[TaCl2(OH)4]⁻ in aqueous solution (octahedral, singlet) was studied in B3LYP-D4/C-PCM with no outer waters, where its shortest bonded Ta–Cl distance equals 2.542 Å, its max. Ta-Cl bond distance equals 2.547 Å, its length of the shortest Ta–OH bond equals 1.942 Å and its greatest tantalum–oxygen distance to coordinated OH⁻ equals 1.950 Å.